Simulation summary

With rev-vdW-DF2, we obtain for SiMe2(NMe2)2 adsorbed on Ru(0001), with a quarter layer of O in hcp hollows (2×2) (0.99 intact molecules per nm²) a shortest H-Ru bond length between adsorbate and surface of 1.96 Å.